First-principles data

PbZn3Hg2S5Se (space group Cm) was studied in PET-MAD-S 1.6 (machine-learned potential), where its shear modulus (VRH average) equals 15.73 GPa, its Young's modulus (Voigt–Reuss–Hill average) equals 42.78 GPa, its VRH Poisson's ratio equals 0.360, its polycrystalline P-wave velocity equals 3.437 km/s, its transverse elastic wave velocity in the polycrystal equals 1.608 km/s and its Debye temperature (elastic) equals 187.5 K. Within PET-OMAD-S (machine-learned potential), InAlPSb (space group Cm) is found to have a shear modulus (VRH average) of 26.87 GPa, a Young's modulus (Voigt–Reuss–Hill average) of 69.68 GPa, a VRH Poisson's ratio of 0.297, an empirical Vickers hardness estimate of 4.057 GPa, a polycrystalline P-wave velocity of 4.521 km/s and a transverse elastic wave velocity in the polycrystal of 2.431 km/s. In6P5As (space group P-4m2) was studied in GFN1-xTB (tight binding), where its shear modulus (VRH average) equals 22.87 GPa, its Young's modulus (Voigt–Reuss–Hill average) equals 61.43 GPa, its elastic stiffness coefficient c11 equals 101.0 GPa, its elastic stiffness coefficient c12 equals 39.80 GPa, its elastic stiffness coefficient c13 equals 54.73 GPa and its elastic stiffness coefficient c33 equals 85.59 GPa. MgNiPdAl (space group I4/mmm) was studied in PET-OMat-S (machine-learned potential), where its shear modulus (VRH average) equals 38.87 GPa, its Young's modulus (Voigt–Reuss–Hill average) equals 104.4 GPa, its highest Γ-point phonon frequency of the simulation cell equals 327.6 1/cm, its E_mix (ref. MgNi2Al and MgPd2Al, both P4/mmm) equals 18.23 meV per atom, its VRH Poisson's ratio equals 0.343 and its polycrystalline P-wave velocity equals 5.093 km/s. Within PET-OMat-S (machine-learned potential), Rh2CuSn (space group P4/mmm) is found to have a shear modulus (VRH average) of 48.84 GPa, a Young's modulus (Voigt–Reuss–Hill average) of 133.7 GPa, an elastic stiffness coefficient c11 of 258.6 GPa, an elastic stiffness coefficient c12 of 80.55 GPa, an elastic stiffness coefficient c13 of 166.0 GPa and an elastic stiffness coefficient c33 of 188.0 GPa. Ba2CaRuSe6 (space group I4/m) was studied in SevenNet-l3i5 (machine-learned potential), where its shear modulus (VRH average) equals 12.61 GPa, its Young's modulus (Voigt–Reuss–Hill average) equals 34.37 GPa, its elastic stiffness coefficient c11 equals 65.55 GPa, its elastic stiffness coefficient c12 equals 53.17 GPa, its elastic stiffness coefficient c13 equals 19.51 GPa and its elastic stiffness coefficient c33 equals 65.87 GPa. Within PET-OMAD-S (machine-learned potential), LiNbO3-type lithium tantalate is found to have a shear modulus (VRH average) of 89.33 GPa, a Young's modulus (Voigt–Reuss–Hill average) of 217.4 GPa, an elastic stiffness coefficient c11 of 229.5 GPa, an elastic stiffness coefficient c12 of 51.26 GPa, an elastic stiffness coefficient c13 of 83.38 GPa and an elastic stiffness coefficient c33 of 266.6 GPa. When it is measured, the shear modulus is 92.02 GPa (trigonal, 298 K, Hill average of measured adiabatic single-crystal elastic constants), the Young's modulus is 200 GPa (approximate value), the C11 is 230 GPa, the C12 is 47 GPa (trigonal, single crystal, constant electric field), the C13 is 81.2 GPa (single crystal, 298 K) and the C33 is 275 GPa (single crystal, 298 K). Within PET-MAD-S 1.6 (machine-learned potential), Y3Sc3CuSi2 (space group P-62m) is found to have a shear modulus (VRH average) of 32.44 GPa, a Young's modulus (Voigt–Reuss–Hill average) of 84.20 GPa, an elastic stiffness coefficient c11 of 104.2 GPa, an elastic stiffness coefficient c12 of 50.72 GPa, an elastic stiffness coefficient c13 of 56.33 GPa and an elastic stiffness coefficient c33 of 90.40 GPa. Within PET-OMat-S (machine-learned potential), Ta2W4Mo (space group R-3m) is found to have a shear modulus (VRH average) of 106.0 GPa, a Young's modulus (Voigt–Reuss–Hill average) of 280.0 GPa, an elastic stiffness coefficient c11 of 398.9 GPa, an elastic stiffness coefficient c12 of 190.1 GPa, an elastic stiffness coefficient c13 of 196.3 GPa and an elastic stiffness coefficient c33 of 383.3 GPa. Within GGA-PBEsol, In5AlAs6 (space group R3) is found to have a shear modulus (VRH average) of 27.41 GPa, a Young's modulus (Voigt–Reuss–Hill average) of 70.97 GPa, an elastic stiffness coefficient c11 of 97.13 GPa, an elastic stiffness coefficient c12 of 42.75 GPa, an elastic stiffness coefficient c13 of 31.14 GPa and an elastic stiffness coefficient c33 of 113.3 GPa. BaCd2PtSi (space group I4mm) was studied in PET-OMAD-S (machine-learned potential), where its shear modulus (VRH average) equals 24.21 GPa, its Young's modulus (Voigt–Reuss–Hill average) equals 64.74 GPa, its elastic stiffness coefficient c11 equals 99.33 GPa, its elastic stiffness coefficient c12 equals 31.02 GPa, its elastic stiffness coefficient c13 equals 60.87 GPa and its elastic stiffness coefficient c33 equals 104.7 GPa. HfZrTiN3 (space group P-6m2) was studied in PET-MAD-S 1.6 (machine-learned potential), where its shear modulus (VRH average) equals 178.1 GPa, its Young's modulus (Voigt–Reuss–Hill average) equals 429.0 GPa, its elastic stiffness coefficient c11 equals 493.5 GPa, its elastic stiffness coefficient c12 equals 109.6 GPa, its elastic stiffness coefficient c13 equals 101.9 GPa and its elastic stiffness coefficient c33 equals 567.8 GPa. La2Y3LiS8 (space group P1) was studied in MACE-MPA-0 (machine-learned potential), where its shear modulus (VRH average) equals 27.18 GPa, its Young's modulus (Voigt–Reuss–Hill average) equals 71.35 GPa, its highest Γ-point phonon frequency of the simulation cell equals 296.9 1/cm, its VRH Poisson's ratio equals 0.313, its polycrystalline P-wave velocity equals 4.766 km/s and its transverse elastic wave velocity in the polycrystal equals 2.489 km/s. Be2Ge2P3Sb (space group C2) was studied in PET-OMat-S (machine-learned potential), where its shear modulus (VRH average) equals 52.53 GPa, its Young's modulus (Voigt–Reuss–Hill average) equals 126.2 GPa, its VRH Poisson's ratio equals 0.202, its polycrystalline P-wave velocity equals 5.923 km/s, its transverse elastic wave velocity in the polycrystal equals 3.620 km/s and its Debye temperature (elastic) equals 441.6 K. Ga2TeS (space group P63mc) was studied in MACE-MPA-0+D3(BJ) (machine-learned potential), where its shear modulus (VRH average) equals 16.30 GPa, its Young's modulus (Voigt–Reuss–Hill average) equals 41.33 GPa, its elastic stiffness coefficient c11 equals 63.65 GPa, its elastic stiffness coefficient c12 equals 19.02 GPa, its elastic stiffness coefficient c13 equals 16.75 GPa and its elastic stiffness coefficient c33 equals 41.24 GPa. Within MACE-MPA-0 (machine-learned potential), Na3TaSe4 (space group I-42m) is found to have a shear modulus (VRH average) of 5.15 GPa, a Young's modulus (Voigt–Reuss–Hill average) of 14.34 GPa, an elastic stiffness coefficient c11 of 28.83 GPa, an elastic stiffness coefficient c12 of 19.79 GPa, an elastic stiffness coefficient c13 of 19.44 GPa and an elastic stiffness coefficient c33 of 25.53 GPa. Within PET-OMat-S (machine-learned potential), TiCoCuAl (space group Pmm2) is found to have a shear modulus (VRH average) of 34.98 GPa, a Young's modulus (Voigt–Reuss–Hill average) of 96.66 GPa, a VRH Poisson's ratio of 0.382, a polycrystalline P-wave velocity of 5.442 km/s, a transverse elastic wave velocity in the polycrystal of 2.382 km/s and a Debye temperature (elastic) of 338.1 K. Within PET-OMat-S (machine-learned potential), Mn8BC3 (space group P422) is found to have a shear modulus (VRH average) of 81.24 GPa, a Young's modulus (Voigt–Reuss–Hill average) of 220.4 GPa, a highest Γ-point phonon frequency of the simulation cell of 579.2 1/cm, a VRH Poisson's ratio of 0.357, a polycrystalline P-wave velocity of 6.840 km/s and a transverse elastic wave velocity in the polycrystal of 3.228 km/s. BiSeO (space group I4/mmm) was studied in PET-OMat-S (machine-learned potential), where its shear modulus (VRH average) equals 15.87 GPa, its Young's modulus (Voigt–Reuss–Hill average) equals 44.17 GPa, its elastic stiffness coefficient c11 equals 114.1 GPa, its elastic stiffness coefficient c12 equals 67.72 GPa, its elastic stiffness coefficient c13 equals 38.38 GPa and its elastic stiffness coefficient c33 equals 101.4 GPa. Within PET-OMat-S (machine-learned potential), InAl2SbAs2 (space group Cm) is found to have a shear modulus (VRH average) of 30.19 GPa, a Young's modulus (Voigt–Reuss–Hill average) of 76.43 GPa, a VRH Poisson's ratio of 0.266, an empirical Vickers hardness estimate of 4.559 GPa, a polycrystalline P-wave velocity of 4.620 km/s and a transverse elastic wave velocity in the polycrystal of 2.609 km/s. Within PET-MAD-S 1.6 (machine-learned potential), In2Ga2AsSb3 (space group P3m1) is found to have a shear modulus (VRH average) of 24.56 GPa, a Young's modulus (Voigt–Reuss–Hill average) of 62.83 GPa, an elastic stiffness coefficient c11 of 80.04 GPa, an elastic stiffness coefficient c12 of 31.85 GPa, an elastic stiffness coefficient c13 of 25.38 GPa and an elastic stiffness coefficient c33 of 102.2 GPa. In2Ga4PBi5 (space group P3m1) was studied in GGA-PBEsol, where its shear modulus (VRH average) equals 19.17 GPa, its Young's modulus (Voigt–Reuss–Hill average) equals 50.10 GPa, its elastic stiffness coefficient c11 equals 68.99 GPa, its elastic stiffness coefficient c12 equals 33.35 GPa, its elastic stiffness coefficient c13 equals 24.27 GPa and its elastic stiffness coefficient c33 equals 87.28 GPa. monoclinic calcium acetylide-II was studied in GGA-PBEsol, where its shear modulus (VRH average) equals 17.92 GPa, its Young's modulus (Voigt–Reuss–Hill average) equals 48.46 GPa, its VRH Poisson's ratio equals 0.352, its polycrystalline P-wave velocity equals 5.879 km/s and its transverse elastic wave velocity in the polycrystal equals 2.807 km/s. ScBi3Se2Te4 (space group Pm) was studied in SevenNet-0+D3(BJ) (machine-learned potential), where its shear modulus (VRH average) equals 10.22 GPa, its Young's modulus (Voigt–Reuss–Hill average) equals 27.90 GPa, its highest Γ-point phonon frequency of the simulation cell equals 183.3 1/cm and its VRH Poisson's ratio equals 0.365.